Calculated properties

IrNi6 [R-3m]
functional: PBEsol
density of states within about 0.2 eV of the Fermi level: 1.766 states/eV per atom
spin polarisation near the Fermi level: -55.69 %
largest spin moment on one atom: 0.664 μB

Pt$_3$Cu$_4$ [#160]
functional: PBEsol
density of states within about 0.2 eV of the Fermi level: 0.502 states/eV per atom

Zr$_5$S$_4$ [#87], at 5 GPa
functional: PBEsol
density of states within about 0.2 eV of the Fermi level: 0.710 states/eV per atom

Sc$_2$Zr$_3$Co$_2$ [#12]
functional: PBEsol
density of states within about 0.2 eV of the Fermi level: 1.123 states/eV per atom
shear modulus (Hill average): 37.44 GPa
Young's modulus (Hill average): 99.85 GPa
Poisson's ratio (Hill average): 0.333
longitudinal speed of sound in a polycrystal: 4.975 km/s
transverse speed of sound in a polycrystal: 2.487 km/s

CSi$_7$ [#115], -1.5% uniaxial strain along [110]
functional: r2SCAN
density of states within about 0.2 eV of the Fermi level: 0.026 states/eV per atom
energy relative to the unstrained cell: 1.937 meV/atom
uniaxial stress, positive in tension: -2.330 GPa

Fe$_5$Pt$_4$Ni [#123]
functional: LDA
density of states within about 0.2 eV of the Fermi level: 0.794 states/eV per atom
spin polarisation near the Fermi level: -42.13 %
largest spin moment on one atom: 2.773 μB

NbIrCo$_2$ [#38], -1% uniaxial strain along [010]
functional: mBEEF
density of states within about 0.2 eV of the Fermi level: 0.718 states/eV per atom

RuRhAl4 [Cmmm]
functional: WC
density of states within about 0.2 eV of the Fermi level: 0.524 states/eV per atom

Ir$_5$CoAl$_4$ [#123]
functional: r2SCAN
remark: doubtful: the run may have ended in a false, metastable or unconverged electronic or spin state
density of states within about 0.2 eV of the Fermi level: 0.436 states/eV per atom
spin polarisation near the Fermi level: -57.94 %
largest spin moment on one atom: 2.202 μB

Hf2TaW6 [C2/m], on the lattice of Ti2TaW6
functional: HSE12
density of states within about 0.2 eV of the Fermi level: 0.521 states/eV per atom

SrNi$_2$Ga$_5$ [#71]
functional: HSE12s
density of states within about 0.2 eV of the Fermi level: 0.243 states/eV per atom

CdGa2HfO6 [P-6m2]
functional: LDA
density of states within about 0.2 eV of the Fermi level: 0.106 states/eV per atom